Relaxed structures from a DFT study of the etch step (*O)SiF3 + HF(g) + NH3(g) → *OH + NH3(g) + SiF4(g) (HF breaking the last Si-O back bond, with NH3 as the proton's relay; once the site has reacted with 2 HF) on α-cristobalite SiO2(101) with 4.9 NH2 per nm²

They can include metastable forms, forms that only their symmetry keeps from distorting, and reference structures, such as a clean host or a free molecule. Many lattices were held, and may come from another functional. Learned potentials proposed many of the starting structures, and made any amorphous part.

A slab (25 H, 7 N, 56 O and 31 Si atoms), relaxed in r2SCAN+rVV10 with the first 40 atoms held:
119
Lattice="12.8567 0 0 -2.0524 12.6918 0 0 0 25" pbc="T T F"
H 7.08 2.814 6
H 3.353 5.987 6
H -0.375 9.16 6
H 8.755 12.333 6
H 1.73 0.184 6.474
H 10.859 3.357 6.474
H 7.132 6.53 6.474
H 3.405 9.703 6.474
O 5.86 1.102 7.332
O 2.133 4.275 7.332
O 11.262 7.448 7.332
O 7.535 10.621 7.332
Si 6.589 2.542 7.355
Si 2.862 5.715 7.355
Si -0.866 8.888 7.355
Si 8.264 12.061 7.355
Si 2.254 0.295 7.843
O 9.267 0.518 7.774
Si 11.383 3.467 7.843
O 5.539 3.691 7.774
Si 7.656 6.64 7.843
O 1.812 6.864 7.774
Si 3.929 9.813 7.843
O 10.941 10.037 7.774
O 0 2.816 7.898
O 9.129 5.989 7.898
O 5.402 9.162 7.898
O 1.675 12.335 7.898
Si 5.232 0.017 8.345
O 2.383 1.84 8.29
Si 1.505 3.19 8.345
O 11.512 5.013 8.29
Si 10.634 6.363 8.345
O 7.785 8.186 8.29
Si 6.907 9.536 8.345
O 4.058 11.358 8.29
O 7.806 2.577 8.414
O 4.078 5.75 8.414
O 0.351 8.923 8.414
O 9.481 12.096 8.414
Si 9.102 1.721 8.845
Si 5.378 4.895 8.844
Si 1.649 8.065 8.849
Si 10.777 11.238 8.848
O 10.409 2.672 8.869
O 6.682 5.849 8.867
O 2.955 9.017 8.868
O -0.773 12.189 8.867
O 5.273 0.613 9.848
O 1.566 3.846 9.822
O 10.675 7.001 9.823
O 6.935 10.159 9.833
O 8.889 1.15 10.345
O 5.184 4.311 10.334
O 1.438 7.484 10.342
O 10.545 10.661 10.339
Si 4.605 0.392 11.303
O 0.288 2.108 11.26
Si 0.974 3.57 11.295
O 9.312 5.321 11.309
Si 10.087 6.742 11.297
O 5.587 8.463 11.326
Si 6.341 9.891 11.31
O 1.802 11.647 11.305
O 3.565 1.608 11.566
O -0.103 4.719 11.657
O 9.056 7.93 11.661
O 5.273 11.033 11.743
O 11.054 0.694 11.819
Si 9.573 1.317 11.795
Si 5.766 4.451 11.834
Si 2.022 7.625 11.843
Si -1.688 10.79 11.825
O 7.243 3.814 11.946
O 3.498 6.976 11.932
O -0.238 10.089 11.871
H 5.724 11.88 11.95
Si 12.558 1.032 12.326
O 9.622 2.855 12.278
O 5.877 5.999 12.302
O 2.139 9.173 12.308
Si 1.255 10.535 12.35
O -1.51 12.339 12.269
O 2.146 3.636 12.416
Si 8.757 4.227 12.365
O 11.291 6.756 12.372
Si 5.012 7.364 12.364
O 7.569 9.949 12.369
O 5.65 0.528 12.539
Si 3.439 2.714 12.745
H 4.107 12.427 12.736
O 8.672 0.406 12.828
O 4.759 3.658 12.815
Si -0.273 5.871 12.795
Si 8.869 9.074 12.797
O 1.045 6.817 12.852
O 10.175 10.033 12.862
H 7.16 12.533 13.391
N 12.584 1.593 13.931
N 8.966 4.873 13.93
N 5.19 8.003 13.945
N 1.352 11.181 13.919
H 12.373 2.573 14.096
H 8.781 5.864 14.069
H 4.793 8.924 14.091
H 0.992 12.119 14.061
N 3.185 1.929 14.251
N -0.516 5.158 14.324
N 8.61 8.356 14.322
H 0.564 1.344 14.444
H 4.02 1.485 14.619
H 11.365 5.019 14.571
H 7.632 8.234 14.569
H 8.615 4.341 14.715
H 4.912 7.4 14.709
H 1.112 10.59 14.701
H 2.779 2.507 14.976
H 0.005 5.52 15.109
H 9.146 8.682 15.112

A slab (4 F, 28 H, 8 N, 56 O and 32 Si atoms), relaxed in r2SCAN+rVV10 with the first 40 atoms held:
128
Lattice="12.8567 0 0 -2.0524 12.6918 0 0 0 25" pbc="T T F"
H 7.08 2.814 6
H 3.353 5.987 6
H -0.375 9.16 6
H 8.755 12.333 6
H 1.73 0.184 6.474
H 10.859 3.357 6.474
H 7.132 6.53 6.474
H 3.405 9.703 6.474
O 5.86 1.102 7.332
O 2.133 4.275 7.332
O 11.262 7.448 7.332
O 7.535 10.621 7.332
Si 6.589 2.542 7.355
Si 2.862 5.715 7.355
Si -0.866 8.888 7.355
Si 8.264 12.061 7.355
Si 2.254 0.295 7.843
O 9.267 0.518 7.774
Si 11.383 3.467 7.843
O 5.539 3.691 7.774
Si 7.656 6.64 7.843
O 1.812 6.864 7.774
Si 3.929 9.813 7.843
O 10.941 10.037 7.774
O 0 2.816 7.898
O 9.129 5.989 7.898
O 5.402 9.162 7.898
O 1.675 12.335 7.898
Si 5.232 0.017 8.345
O 2.383 1.84 8.29
Si 1.505 3.19 8.345
O 11.512 5.013 8.29
Si 10.634 6.363 8.345
O 7.785 8.186 8.29
Si 6.907 9.536 8.345
O 4.058 11.358 8.29
O 7.806 2.577 8.414
O 4.078 5.75 8.414
O 0.351 8.923 8.414
O 9.481 12.096 8.414
Si 9.101 1.721 8.841
Si 5.376 4.895 8.844
Si 1.65 8.063 8.845
Si 10.781 11.239 8.848
O 10.408 2.672 8.871
O 6.684 5.843 8.866
O 2.955 9.017 8.867
O -0.774 12.194 8.865
O 1.578 3.84 9.82
O 10.666 6.988 9.834
O 6.926 10.173 9.829
O 5.264 0.616 9.855
O 8.873 1.142 10.335
O 5.158 4.31 10.329
O 1.438 7.452 10.324
O 10.594 10.657 10.345
O 0.228 2.127 11.232
O 5.769 8.277 11.246
O 1.696 11.602 11.182
Si 4.541 0.326 11.271
Si 0.986 3.558 11.292
O 9.308 5.331 11.349
Si 10.103 6.743 11.323
Si 6.316 9.804 11.281
O 3.505 1.522 11.613
O -0.06 4.734 11.657
O 9.098 7.945 11.714
O 5.039 10.681 11.704
O 11.012 0.662 11.81
Si 9.547 1.31 11.784
O 7.254 3.753 11.849
Si 5.762 4.378 11.823
Si 2.062 7.598 11.807
Si -1.693 10.825 11.848
H 5.012 11.639 11.837
O 3.544 6.961 11.868
O -0.262 10.111 12.034
O 2.166 9.156 12.226
Si 12.509 1.061 12.308
O 9.633 2.844 12.29
Si 8.732 4.198 12.349
Si 5.066 7.302 12.329
Si 1.289 10.512 12.32
O -1.539 12.378 12.28
O 2.154 3.564 12.41
O 5.869 5.897 12.377
O 11.313 6.744 12.394
O 7.515 9.954 12.365
O 5.67 0.241 12.459
O 8.609 0.46 12.819
Si 3.443 2.648 12.803
O 4.801 3.536 12.796
Si -0.234 5.874 12.804
O 1.096 6.806 12.839
Si 8.823 9.114 12.807
O 10.118 10.102 12.863
H 3.225 12.415 13.195
N 12.5 1.658 13.901
N 8.826 4.808 13.945
N 5.212 8.032 13.872
H 4.929 9.005 13.924
N 1.631 11.191 13.852
H 12.3 2.646 14.034
H 8.383 5.711 14.076
Si 8.132 0.431 14.326
N -0.509 5.197 14.332
H 0.927 11.789 14.292
N 3.322 2.064 14.376
N 8.543 8.578 14.395
H 0.429 1.38 14.484
H 1.959 10.53 14.544
H 7.587 8.3 14.598
F 5.135 11.906 14.626
H 2.648 1.372 14.686
H 8.511 4.182 14.677
H 11.401 5.137 14.679
H 4.817 7.529 14.656
H 10.054 10.97 14.694
F 7.399 1.755 14.761
H 4.177 1.997 14.908
H 9.217 7.988 14.861
H 0.19 5.177 15.055
H 9.593 12.482 15.153
F 9.361 0.279 15.307
F -0.445 12.612 15.334
N 10.181 11.688 15.409
H -1.49 12.119 15.407
H 9.862 11.319 16.296

A slab (4 F, 28 H, 8 N, 56 O and 32 Si atoms), relaxed in r2SCAN+rVV10 with the first 40 atoms held:
128
Lattice="12.8567 0 0 -2.0524 12.6918 0 0 0 25" pbc="T T F"
H 7.08 2.814 6
H 3.353 5.987 6
H -0.375 9.16 6
H 8.755 12.333 6
H 1.73 0.184 6.474
H 10.859 3.357 6.474
H 7.132 6.53 6.474
H 3.405 9.703 6.474
O 5.86 1.102 7.332
O 2.133 4.275 7.332
O 11.262 7.448 7.332
O 7.535 10.621 7.332
Si 6.589 2.542 7.355
Si 2.862 5.715 7.355
Si -0.866 8.888 7.355
Si 8.264 12.061 7.355
Si 2.254 0.295 7.843
O 9.267 0.518 7.774
Si 11.383 3.467 7.843
O 5.539 3.691 7.774
Si 7.656 6.64 7.843
O 1.812 6.864 7.774
Si 3.929 9.813 7.843
O 10.941 10.037 7.774
O 0 2.816 7.898
O 9.129 5.989 7.898
O 5.402 9.162 7.898
O 1.675 12.335 7.898
Si 5.232 0.017 8.345
O 2.383 1.84 8.29
Si 1.505 3.19 8.345
O 11.512 5.013 8.29
Si 10.634 6.363 8.345
O 7.785 8.186 8.29
Si 6.907 9.536 8.345
O 4.058 11.358 8.29
O 7.806 2.577 8.414
O 4.078 5.75 8.414
O 0.351 8.923 8.414
O 9.481 12.096 8.414
Si 9.102 1.718 8.848
Si 5.379 4.897 8.846
O 10.409 2.672 8.87
O 6.686 5.843 8.868
Si 1.649 8.064 8.85
O 2.955 9.015 8.867
Si 10.778 11.235 8.852
O -0.776 12.195 8.867
O 5.245 0.633 9.839
O 1.561 3.873 9.803
O 10.674 7.008 9.821
O 6.927 10.189 9.82
O 8.9 1.14 10.35
O 1.443 7.464 10.339
O 10.58 10.643 10.342
O 5.19 4.331 10.352
Si 4.678 0.347 11.323
O 0.334 2.148 11.311
Si 0.988 3.617 11.278
Si 10.109 6.783 11.31
O 5.763 8.327 11.253
Si 6.329 9.853 11.284
O 1.866 11.614 11.343
O 9.36 5.348 11.355
O 3.568 1.5 11.693
O -0.093 4.746 11.658
O 9.071 7.961 11.673
O 5.069 10.745 11.71
O 11.083 0.711 11.801
Si 9.595 1.316 11.791
Si 5.806 4.446 11.843
Si 2.057 7.628 11.827
Si -1.68 10.791 11.841
O 7.289 3.832 11.924
O 3.54 6.986 11.893
O -0.232 10.092 11.95
H 5.014 11.691 11.925
O -1.511 12.348 12.247
Si 12.583 1.043 12.323
O 9.651 2.855 12.278
O 2.227 3.705 12.329
Si 5.056 7.372 12.345
O 2.146 9.164 12.285
O 7.549 9.989 12.348
O 5.915 0.432 12.352
Si 8.797 4.233 12.381
O 5.852 5.957 12.413
O 11.341 6.818 12.359
Si 1.272 10.535 12.398
Si 3.469 2.747 12.694
O 4.832 3.588 12.822
Si -0.25 5.905 12.794
Si 8.844 9.116 12.8
O 8.74 0.435 12.865
O 1.113 6.787 12.859
O 10.159 10.063 12.87
H 5.67 0.512 13.331
N -0.103 1.663 13.906
N 5.191 8.125 13.874
H 4.963 9.114 13.898
N 1.248 11.209 13.946
N 8.988 4.844 13.961
H -0.333 2.64 14.072
H 8.768 5.824 14.124
N 3.174 2.14 14.335
N -0.51 5.173 14.312
H 2.756 5.477 14.344
N 8.571 8.394 14.322
H 1.997 11.811 14.289
H 2.269 1.658 14.383
Si 6.792 12.604 14.359
H 11.366 5.021 14.536
H 4.039 1.433 14.608
H 7.587 8.288 14.555
F 5.776 11.445 14.635
F 5.082 0.635 14.709
H 12.416 1.091 14.67
H 8.671 4.277 14.736
H 4.75 7.669 14.663
H 0.832 10.684 14.701
F 8.237 12.073 14.706
H 4.286 5.115 14.774
H 3.136 2.965 14.955
N 3.319 5.053 15.08
H -0.017 5.536 15.114
H 9.081 8.764 15.112
F 8.561 1.076 15.379
H 3.222 5.632 15.908

A slab (3 F, 24 H, 7 N, 56 O and 32 Si atoms), relaxed in r2SCAN+rVV10 with the first 40 atoms held:
122
Lattice="12.8567 0 0 -2.0524 12.6918 0 0 0 25" pbc="T T F"
H 7.08 2.814 6
H 3.353 5.987 6
H -0.375 9.16 6
H 8.755 12.333 6
H 1.73 0.184 6.474
H 10.859 3.357 6.474
H 7.132 6.53 6.474
H 3.405 9.703 6.474
O 5.86 1.102 7.332
O 2.133 4.275 7.332
O 11.262 7.448 7.332
O 7.535 10.621 7.332
Si 6.589 2.542 7.355
Si 2.862 5.715 7.355
Si -0.866 8.888 7.355
Si 8.264 12.061 7.355
Si 2.254 0.295 7.843
O 9.267 0.518 7.774
Si 11.383 3.467 7.843
O 5.539 3.691 7.774
Si 7.656 6.64 7.843
O 1.812 6.864 7.774
Si 3.929 9.813 7.843
O 10.941 10.037 7.774
O 0 2.816 7.898
O 9.129 5.989 7.898
O 5.402 9.162 7.898
O 1.675 12.335 7.898
Si 5.232 0.017 8.345
O 2.383 1.84 8.29
Si 1.505 3.19 8.345
O 11.512 5.013 8.29
Si 10.634 6.363 8.345
O 7.785 8.186 8.29
Si 6.907 9.536 8.345
O 4.058 11.358 8.29
O 7.806 2.577 8.414
O 4.078 5.75 8.414
O 0.351 8.923 8.414
O 9.481 12.096 8.414
Si 9.1 1.719 8.842
Si 5.379 4.896 8.845
Si 1.649 8.063 8.847
O 10.408 2.669 8.871
O 6.684 5.847 8.866
O 2.953 9.016 8.867
Si 10.779 11.238 8.853
O -0.773 12.192 8.867
O 5.286 0.616 9.849
O 1.563 3.84 9.822
O 10.66 7.004 9.823
O 6.934 10.184 9.822
O 8.863 1.139 10.337
O 5.189 4.32 10.339
O 1.433 7.457 10.328
O 10.582 10.666 10.352
Si 4.581 0.401 11.283
O 0.251 2.17 11.323
Si 0.977 3.611 11.305
O 9.292 5.357 11.336
Si 10.068 6.78 11.302
O 5.662 8.389 11.255
Si 6.303 9.878 11.277
O 1.795 11.651 11.279
O 3.511 1.598 11.534
O -0.076 4.786 11.646
O 9.041 7.977 11.649
O 5.085 10.856 11.671
O 11.028 0.683 11.779
Si 9.561 1.328 11.772
Si 5.764 4.46 11.843
Si 2.029 7.64 11.82
O 3.503 6.988 11.92
Si -1.724 10.829 11.866
H 5.198 11.79 11.886
O 7.241 3.818 11.962
O -0.271 10.139 12.017
O 2.144 9.201 12.209
Si 12.506 1.074 12.346
O 9.617 2.865 12.256
O 5.86 5.992 12.342
Si 5.023 7.378 12.341
Si 1.26 10.555 12.345
O -1.568 12.38 12.299
O 2.165 3.656 12.41
Si 8.756 4.24 12.375
O 11.281 6.798 12.369
O 7.503 9.981 12.367
O 5.71 0.476 12.465
Si 3.444 2.707 12.723
O 8.67 0.458 12.842
O 4.76 3.647 12.811
Si -0.273 5.926 12.791
Si 8.811 9.111 12.794
O 1.044 6.872 12.857
O 10.111 10.078 12.873
H 5.394 0.93 13.262
N 12.551 1.717 13.908
N 8.976 4.855 13.95
N 5.192 8.093 13.887
N 1.331 11.235 13.912
H 4.944 9.075 13.953
H -0.386 2.714 14.076
H 8.761 5.837 14.108
H 2.852 1.021 14.245
N 3.465 1.826 14.181
H 2.248 11.514 14.24
N -0.529 5.196 14.31
N 8.555 8.37 14.309
Si 6.723 12.64 14.339
H 11.35 5.074 14.559
H 7.575 8.255 14.553
H 0.853 10.728 14.646
F 5.663 11.519 14.633
H 12.304 1.168 14.716
H 8.659 4.296 14.731
H 4.797 7.596 14.675
F 8.145 12.078 14.708
H 3.493 2.324 15.06
H 0.012 5.517 15.098
H 9.084 8.715 15.097
F 8.484 1.125 15.346

A slab (4 F, 28 H, 8 N, 56 O and 32 Si atoms), relaxed in r2SCAN+rVV10 with the first 40 atoms held:
128
Lattice="12.8567 0 0 -2.0524 12.6918 0 0 0 25" pbc="T T F"
H 7.08 2.814 6
H 3.353 5.987 6
H -0.375 9.16 6
H 8.755 12.333 6
H 1.73 0.184 6.474
H 10.859 3.357 6.474
H 7.132 6.53 6.474
H 3.405 9.703 6.474
O 5.86 1.102 7.332
O 2.133 4.275 7.332
O 11.262 7.448 7.332
O 7.535 10.621 7.332
Si 6.589 2.542 7.355
Si 2.862 5.715 7.355
Si -0.866 8.888 7.355
Si 8.264 12.061 7.355
Si 2.254 0.295 7.843
O 9.267 0.518 7.774
Si 11.383 3.467 7.843
O 5.539 3.691 7.774
Si 7.656 6.64 7.843
O 1.812 6.864 7.774
Si 3.929 9.813 7.843
O 10.941 10.037 7.774
O 0 2.816 7.898
O 9.129 5.989 7.898
O 5.402 9.162 7.898
O 1.675 12.335 7.898
Si 5.232 0.017 8.345
O 2.383 1.84 8.29
Si 1.505 3.19 8.345
O 11.512 5.013 8.29
Si 10.634 6.363 8.345
O 7.785 8.186 8.29
Si 6.907 9.536 8.345
O 4.058 11.358 8.29
O 7.806 2.577 8.414
O 4.078 5.75 8.414
O 0.351 8.923 8.414
O 9.481 12.096 8.414
Si 9.097 1.717 8.845
Si 1.65 8.063 8.844
O 10.407 2.667 8.871
Si 5.378 4.892 8.852
O 6.683 5.845 8.865
O 2.951 9.022 8.87
Si 10.779 11.239 8.851
O -0.771 12.191 8.869
O 5.249 0.634 9.833
O 1.582 3.857 9.812
O 10.677 7.007 9.822
O 6.93 10.2 9.816
O 8.851 1.127 10.336
O 5.188 4.316 10.349
O 1.449 7.461 10.332
O 10.596 10.668 10.356
O 5.761 8.349 11.248
Si 4.713 0.43 11.336
O 0.375 2.153 11.344
Si 1.045 3.619 11.309
O 9.36 5.335 11.348
Si 10.113 6.766 11.31
Si 6.336 9.866 11.282
O 1.867 11.698 11.43
O 11.079 0.698 11.656
O 3.643 1.584 11.704
O -0.047 4.759 11.659
O 9.083 7.956 11.673
O 5.086 10.764 11.724
Si 9.59 1.299 11.753
Si 5.798 4.43 11.846
Si 2.081 7.605 11.811
O 7.285 3.807 11.902
O 3.564 6.987 11.883
Si -1.701 10.837 11.862
H 5.02 11.725 11.873
O -0.226 10.179 11.998
O 9.645 2.832 12.248
O 2.181 9.169 12.233
O 5.996 0.463 12.316
Si 12.515 1.085 12.312
O 5.907 5.964 12.348
Si 5.089 7.356 12.33
O 7.568 9.993 12.338
Si 1.31 10.515 12.346
O -1.565 12.38 12.325
O 2.246 3.719 12.385
Si 8.788 4.209 12.361
O 11.344 6.802 12.359
Si 3.472 2.744 12.83
Si -0.228 5.91 12.793
Si 8.85 9.106 12.797
O 8.802 0.396 12.864
O 4.834 3.63 12.858
O 1.107 6.838 12.857
O 10.169 10.057 12.884
H 5.76 0.324 13.287
N 12.428 1.744 13.874
N 8.986 4.812 13.945
N 5.24 8.078 13.872
H 5.02 9.065 13.949
H -0.428 2.754 13.991
H 8.752 5.789 14.105
N 1.444 10.97 14.059
N 3.106 2.045 14.327
N -0.49 5.194 14.318
N 8.573 8.393 14.32
H 2.248 11.777 14.312
Si 6.907 12.523 14.334
H 7.59 8.265 14.546
H 0.539 11.338 14.484
F 5.141 0.006 14.625
H 11.872 1.299 14.59
H 11.388 5.066 14.562
H 1.693 10.146 14.604
F 5.953 11.316 14.622
F 8.387 12.044 14.633
H 3.821 1.445 14.736
H 8.644 4.246 14.711
H 4.885 7.578 14.675
H 1.138 0.25 14.858
H 2.639 2.609 15.02
H -1.775 11.559 14.971
H 0.042 5.523 15.109
H 9.082 8.744 15.117
N -0.901 11.998 15.247
F 8.666 0.949 15.403
H -0.909 12.085 16.258

A slab (3 F, 24 H, 7 N, 56 O and 32 Si atoms), relaxed in r2SCAN+rVV10 with the first 40 atoms held:
122
Lattice="12.8567 0 0 -2.0524 12.6918 0 0 0 25" pbc="T T F"
H 7.08 2.814 6
H 3.353 5.987 6
H -0.375 9.16 6
H 8.755 12.333 6
H 1.73 0.184 6.474
H 10.859 3.357 6.474
H 7.132 6.53 6.474
H 3.405 9.703 6.474
O 5.86 1.102 7.332
O 2.133 4.275 7.332
O 11.262 7.448 7.332
O 7.535 10.621 7.332
Si 6.589 2.542 7.355
Si 2.862 5.715 7.355
Si -0.866 8.888 7.355
Si 8.264 12.061 7.355
Si 2.254 0.295 7.843
O 9.267 0.518 7.774
Si 11.383 3.467 7.843
O 5.539 3.691 7.774
Si 7.656 6.64 7.843
O 1.812 6.864 7.774
Si 3.929 9.813 7.843
O 10.941 10.037 7.774
O 0 2.816 7.898
O 9.129 5.989 7.898
O 5.402 9.162 7.898
O 1.675 12.335 7.898
Si 5.232 0.017 8.345
O 2.383 1.84 8.29
Si 1.505 3.19 8.345
O 11.512 5.013 8.29
Si 10.634 6.363 8.345
O 7.785 8.186 8.29
Si 6.907 9.536 8.345
O 4.058 11.358 8.29
O 7.806 2.577 8.414
O 4.078 5.75 8.414
O 0.351 8.923 8.414
O 9.481 12.096 8.414
Si 9.102 1.721 8.841
Si 1.649 8.065 8.848
O 10.409 2.671 8.871
Si 5.377 4.892 8.853
O 6.684 5.843 8.866
O 2.955 9.017 8.867
Si 10.78 11.238 8.854
O -0.775 12.195 8.865
O 5.28 0.633 9.841
O 1.55 3.853 9.812
O 10.663 7.004 9.823
O 6.929 10.17 9.828
O 8.884 1.139 10.337
O 1.433 7.486 10.341
O 5.178 4.316 10.35
O 10.585 10.671 10.356
O 1.684 11.656 11.185
Si 4.546 0.371 11.252
O 0.241 2.177 11.324
Si 0.969 3.62 11.293
O 9.284 5.369 11.338
Si 10.068 6.787 11.302
O 5.719 8.317 11.267
Si 6.306 9.83 11.28
O 3.512 1.588 11.535
O -0.085 4.791 11.64
O 9.051 7.992 11.646
O 5.049 10.756 11.674
O 11.02 0.689 11.848
Si 9.553 1.339 11.784
Si 2.024 7.653 11.837
H 5.074 11.715 11.786
O 7.245 3.803 11.946
Si 5.75 4.405 11.862
O 3.501 7.012 11.924
Si -1.724 10.832 11.872
O -0.276 10.138 12.037
O 9.628 2.88 12.254
O 2.127 9.209 12.27
Si 1.262 10.575 12.321
O -1.557 12.387 12.299
O 5.672 0.322 12.437
Si 12.516 1.08 12.357
O 2.175 3.668 12.369
Si 8.749 4.246 12.371
O 5.809 5.928 12.403
O 11.278 6.801 12.373
Si 5.03 7.345 12.361
O 7.498 9.976 12.372
Si 3.415 2.683 12.737
O 8.62 0.492 12.828
O 4.789 3.536 12.831
Si -0.278 5.925 12.791
Si 8.811 9.117 12.798
O 1.042 6.866 12.862
O 10.1 10.098 12.879
H 3.316 12.435 13.162
N 1.607 11.32 13.822
N -0.219 1.724 13.929
N 8.95 4.861 13.948
N 5.207 8.077 13.898
H 4.928 9.05 13.963
H 1.204 12.233 14.027
H -0.404 2.715 14.068
H 8.745 5.846 14.101
N 3.137 1.905 14.231
Si 8.599 0.06 14.35
N -0.538 5.184 14.305
N 8.556 8.367 14.308
H 2.159 1.842 14.5
H 11.34 5.076 14.556
H 7.575 8.261 14.555
F 5.471 11.64 14.616
H 12.274 1.182 14.701
H 8.608 4.309 14.723
H 4.845 7.57 14.696
H 1.625 10.748 14.654
F 7.94 12.211 14.844
H 3.714 2.169 15.016
H 0.009 5.494 15.094
H 9.093 8.693 15.098
F 8.243 1.281 15.281
